hybrid DFT (HSE06) run on RbKCuP (space group Pnma, No. 62) finished: computed band gap = 1.86 eV
hybrid DFT (HSE06) run on In2ZrBr6 (space group P4/mnc) finished: computed band gap = 2.85 eV